Simulation summary

Within r²SCAN, RbLiZnS<sub>2</sub> (space group C2/c, monoclinic) is found to have a minimum first-shell coordination distance d<sub>min</sub> of Zn of 2.355 Å and a longest Zn bond length in the first coordination shell of 2.383 Å.